DFT results

1. triclinic C₁₁H₁₅NO in P1̄: r2SCAN+rVV10 average QTAIM charge of C 0.15 e, average QTAIM charge of H 0.07 e, average QTAIM charge of O -1.28 e, average QTAIM charge of N -1.32 e
2. orthorhombic Rb₃AuGe₄ in Pmmn: r²SCAN average QTAIM charge of Rb 0.77 e, average QTAIM charge of Au -0.75 e, average QTAIM charge of Ge -0.39 e
3. Bi3TiNbO9 in P21: r²SCAN average QTAIM charge of Bi 2.00 e, average QTAIM charge of Ti 2.32 e, average QTAIM charge of Nb 2.83 e, average QTAIM charge of O -1.24 e
4. Y4Pd2Cu in R-3m: r²SCAN average QTAIM charge of Y 1.52 e, average QTAIM charge of Pd -2.36 e, average QTAIM charge of Cu -1.36 e
5. HfCuP2 in P4/nmm: r²SCAN average QTAIM charge of Hf 1.81 e, average QTAIM charge of Cu 0.19 e, average QTAIM charge of P -1.00 e
6. cubic Ca₃Ni₄Al₄ in I4̄3m: r²SCAN average QTAIM charge of Ca 1.33 e, average QTAIM charge of Ni -1.92 e, average QTAIM charge of Al 0.93 e
7. Rb3NpO4(OH)2·3H2O in C2/c: r²SCAN average QTAIM charge of Rb 0.89 e, average QTAIM charge of Np 2.91 e, average QTAIM charge of O -1.16 e, average QTAIM charge of H 0.61 e
8. K2TeSe3 in P21/c: r2SCAN+rVV10 average QTAIM charge of K 0.81 e, average QTAIM charge of Te 0.80 e, average QTAIM charge of Se -0.80 e
9. tetragonal La₂Ir₄AuGe₃ in P4̄m2: r²SCAN average QTAIM charge of La 1.67 e, average QTAIM charge of Ir -0.95 e, average QTAIM charge of Au -0.46 e, average QTAIM charge of Ge 0.30 e
10. C9H12Cu2N8O3 in P-1: r2SCAN+rVV10 average QTAIM charge of Cu 1.21 e, average QTAIM charge of C 1.10 e, average QTAIM charge of O -1.20 e, average QTAIM charge of N -1.36 e, average QTAIM charge of H 0.18 e
11. rhombohedral Sc₂HfN₂ in R3̄m: r²SCAN average QTAIM charge of Sc 1.07 e, average QTAIM charge of Hf 2.06 e, average QTAIM charge of N -2.02 e
12. orthorhombic ScZr₃Fe in Pnma: r²SCAN average QTAIM charge of Sc 1.19 e, average QTAIM charge of Zr 0.29 e, average QTAIM charge of Fe -2.05 e
13. orthorhombic Eu₃AsSe₂ in Immm: r2SCAN+rVV10 average QTAIM charge of Eu 1.51 e, average QTAIM charge of As -1.73 e, average QTAIM charge of Se -1.40 e
14. orthorhombic Ca₅Mg₂In in Pbam: r²SCAN average QTAIM charge of Ca 1.17 e, average QTAIM charge of Mg -1.67 e, average QTAIM charge of In -2.52 e
15. C12H14N2O3S in P-1: r2SCAN+rVV10 average QTAIM charge of C 0.37 e, average QTAIM charge of H 0.13 e, average QTAIM charge of O -1.20 e, average QTAIM charge of N -1.30 e, average QTAIM charge of S -0.04 e
16. trigonal YSc₃C₂Se₂ in P3m1: r²SCAN average QTAIM charge of Y 1.82 e, average QTAIM charge of Sc 1.76 e, average QTAIM charge of C -2.21 e, average QTAIM charge of Se -1.34 e
17. orthorhombic Ca₄Cu₃In in Pmm2: r²SCAN average QTAIM charge of Ca 1.31 e, average QTAIM charge of Cu -1.29 e, average QTAIM charge of In -1.35 e
18. cubic Mn₃Ge in Pm3̄n: r²SCAN average QTAIM charge of Mn 0.31 e, average QTAIM charge of Ge -0.94 e
19. C12H28N6NiS2 in P-1: r2SCAN+rVV10 average QTAIM charge of N -1.19 e, average QTAIM charge of H 0.08 e, average QTAIM charge of Ni 1.23 e, average QTAIM charge of C 0.29 e, average QTAIM charge of S 0.12 e
20. orthorhombic HfTa₄B₆ in Cmmm: r²SCAN average QTAIM charge of Hf 1.72 e, average QTAIM charge of Ta 1.15 e, average QTAIM charge of B -1.05 e
21. tetragonal TiCoIr₆ in P4/mmm: r²SCAN average QTAIM charge of Ti 1.63 e, average QTAIM charge of Co 0.66 e, average QTAIM charge of Ir -0.38 e
22. monoclinic Li₄PbNiO₆ in C2: r2SCAN+U average QTAIM charge of Li 0.90 e, average QTAIM charge of Pb 2.08 e, average QTAIM charge of Ni 1.52 e, average QTAIM charge of O -1.20 e
23. monoclinic Ba₂CdO₂I₂ in C2/m: r2SCAN+rVV10 average QTAIM charge of Ba 1.52 e, average QTAIM charge of Cd 1.05 e, average QTAIM charge of O -1.32 e, average QTAIM charge of I -0.73 e
24. orthorhombic RbInTe in Cmcm: r2SCAN+rVV10 average QTAIM charge of Rb 0.76 e, average QTAIM charge of In 0.30 e, average QTAIM charge of Te -1.06 e